Simulation summary

Formula & Space group & Method & DOS at the Fermi level [per eV per atom] \\
\hline
monoclinic Y$_3$Pt$_2$Ge$_4$ & C2/m & r2SCAN & 0.38 \\